Computed values

GGA-PBEsol predicts that La-123 (LaBCO) (biaxial ε∥ = -3%, (001) plane) has an electronic density of states near the Fermi level (within about 0.4 eV) of 0.306 states/eV per atom and a mean in-plane stress (negative in compression) of -9.363 GPa.